## metallic rhodium, Pd_Rh
PBEsol results
remark: this method missed its lab check
formation energy change ΔE_form for a -1.5% hydrostatic change in cell volume: 28 meV
formation energy change ΔE_form for a +1.5% hydrostatic change in cell volume: -28 meV
ΔEf at -2% biaxial strain in the (111) plane: 47 meV
ΔEf at +2% biaxial strain in the (111) plane: -62 meV
strain-induced shift in formation energy, uniaxial stress along [100], ε = -1%: 6 meV
strain-induced shift in formation energy, uniaxial stress along [100], ε = +1%: -8 meV

## titanium [P6_3/mmc, hexagonal], F bound to a monovacancy, vacancies in thermal equilibrium, F2 partial pressure of 1 bar, neglecting compound formation
RPBE on rescaled r²SCAN geometries results
remark: not checked against measurements; beyond the dilute limit, so only a formal value
log10 of the equilibrium concentration of dissolved F in atoms per host atom at 100 °C: 18.8
log10 of the equilibrium concentration of dissolved F in atoms per host atom at 400 °C: 8.9
log10 of the equilibrium concentration of dissolved F in atoms per host atom at 800 °C: 4.4

## amorphous In-Ga-Zn oxide (In:Ga:Zn = 4:2:3), O atom (bonded to 2 In and 1 Ga at 1.91 to 2.16 Å), defect-free, quenched sample 4
r²SCAN with semicore states results
remark: such values missed their lab check; a learned potential made the glass
¹⁷O quadrupolar coupling constant C_Q: 3.86 MHz

## scandium trialuminide [Pm-3m, cubic], self-supporting film (orientation (111), thickness 1.89 nm), 8 atomic planes, ordered array of 3.5 N adatoms per nm² on the upper surface, at 300 K, current flow in the [1-21] direction
RPBE on rescaled r²SCAN geometries results
remark: not checked against measurements
width-normalized ballistic conductance: 8.40 G₀/nm
ballistic Landauer conductance per cross-sectional area G/A: 0.341 ×10¹⁵ S/m²
conductance per unit cross section relative to bulk in the ballistic limit: 0.612
σ/σ_bulk in the constant relaxation time approximation with τ = τ_bulk: 0.333
G_bal/G_bal,clean along the same crystal direction: 0.915

## wurtzite Al0.67Sc0.33N with Mg on 4.17% of the cation sites and O on 4.17% of the anion sites, stress-free, one quasi-random Al30Sc16Mg2N46O2 cell
r²SCAN+rVV10 results
remark: this method missed its lab check
thickness coupling coefficient kt²: 26.5 %

## W(110) with 0.9 Cl per nm² on its terrace, etch step *W + *Cl → WCl(g) (the W is an adatom, and takes Cl from the terrace), 1.13 nm² cell
RPBE//r²SCAN+rVV10 results
remark: not checked against measurements; the open-shell product is less sure
reaction energy including product desorption: 6.06 eV
energy change on desorption of the gaseous product: 5.86 eV
E_des of the product from its lowest-energy adsorbed state found: 6.35 eV

## dissociative electron attachment to gas-phase IrClBr2 yielding Br⁻ and IrClBr
CCSD(T)//ωB97X-D3(BJ) results
remark: not checked against measurements
0 K thermochemical threshold energy: -1.27 eV

## thermal ALD of Mo on Mo(110) from Mo((CH3)3CN)2Cl2, then CH3CH2OH, doses: 10 Pa for 2 s then 100 Pa for 10 s, with 5 s purges
a mean-field microkinetic model on rev-vdW-DF2 (worse than guessing on published processes) results
remark: this model missed its lab check; the model has no sink for the precursor's carbon, so any that stays limits growth; no growth of Mo, with solid C favoured; that may be false, as this functional puts deposition too far uphill
net Mo loading per cycle at T = 100 °C: 0.00 atoms/nm²
net Mo loading per cycle at T = 200 °C: 0.00 atoms/nm²
net Mo loading per cycle at T = 300 °C: 0.00 atoms/nm²
net Mo loading per cycle at T = 400 °C: 0.00 atoms/nm²

## gas-phase reaction Co(acac)3 → Co(acac)2 + acac, acac: acetylacetonato
ωB97M(2)//PBE0-D3(BJ) results
remark: not checked against measurements; the functionals disagree widely
BDE_298: 255.8 kJ mol⁻¹

## a shorted capacitor of polar (Pca21) Hf0.5Zr0.5O2 (001) between Mo(110) electrodes, 8 cation planes thick, ordered alloy, bcc Mo strained to fit the film, abrupt single-domain model, polarization counted from cubic fluorite, with 1/2 O added and 1/2 H added for each outermost cation at its top interface, at the top electrode
r²SCAN+rVV10 results
remark: this method missed its lab check; includes any change in the interface's bonding
change in electron barrier height on polarisation reversal (pointing away from the electrode minus towards it): 0.34 eV
Φn(P away from electrode) − Φn(P toward electrode), scaled to a thick film: 0.35 eV
screening length λ_eff: 0.029 Å

## Hi• bound to lattice nitrogen at the (11-20) 180° domain boundary of wurtzite AlN, armchair 180° wall, charge state +1, A = 107 Å² per defect, wall moved as a whole and held flat
LDA on r²SCAN+rVV10 geometries results
remark: not checked against measurements
ΔE‡ for motion of the undefected domain wall, same area of wall: 1.946 eV

## Co-doped polar orthorhombic Hf0.5Zr0.5O2 (Pca2₁) with Co on 6.25% of cation sites and charge-compensating vacancies on 3.12% of O sites, unstressed, disorder represented by a single Hf15Zr15Co2O62 quasirandom cell
r²SCAN+rVV10 results
Q_Bader(Co), mean: 1.37 e
Q_Bader(Hf), mean: 2.72 e
Q_Bader(Zr), mean: 2.69 e
Q_Bader(O), mean: -1.35 e

## gaseous MoF2(NH2)⁻, triplet, anion of: amidodifluoromolybdenum
B2GP-PLYP-D3(BJ)//ωB97X-D3(BJ) results
remark: a ground state's spin is unsure; spin-contaminated
electronic spin-state splitting E_quintet − E_triplet: 0.11 eV

## α-cristobalite SiO2(101) with 4.9 Si-H per nm², etch step (*O)3SiH + HCl(g) → (*O)3SiCl + H2(g) (HCl replacing H), lateral cell size: 1.63 nm²
HSE06-D3(BJ)//r²SCAN+rVV10 with a CCSD(T) cluster correction results
remark: r2SCAN+rVV10 missed its lab check on barriers
energy barrier from the adsorbed reactants to the transition state: 2.03 eV
transition state energy ETS referenced to the free reactants: 1.81 eV
backward barrier from the surface-bound products: 2.78 eV
overall Ea (max. rise from any state to a later one, incl. desorption): 2.03 eV

## adlayer of Cp on Pt(111), periodic surface cell of 1.69 square nanometres
r²SCAN+rVV10//rev-vdW-DF2 results
remark: not checked against measurements
average formation energy per adsorbate with respect to CH4 and H2 gases, 0.6 adsorbates/nm²: 4.23 eV
average formation energy per adsorbate with respect to CH4 and H2 gases, 1.2 adsorbates/nm²: 4.34 eV
average formation energy per adsorbate with respect to CH4 and H2 gases, 1.8 adsorbates/nm²: 4.45 eV
average formation energy per adsorbate with respect to CH4 and H2 gases, 2.4 adsorbates/nm²: 4.59 eV
average formation energy per adsorbate with respect to CH4 and H2 gases, 3.0 adsorbates/nm²: 4.96 eV
average formation energy per adsorbate with respect to CH4 and H2 gases, 4.1 adsorbates/nm²: 5.54 eV

## hydroxylated m-HfO2(-111) with 2.3 terminal and 2.3 bridging OH groups per nm², reaction O-H* + Hf(NMe2)4 → O-Hf(NMe2)3* + HNMe2 (first ligand exchange), 1.31 nm² simulation cell
ωB97M-V//r²SCAN+rVV10 results
remark: not checked against measurements; includes a rearrangement after desorption
ΔE_des of the gaseous product: -0.07 eV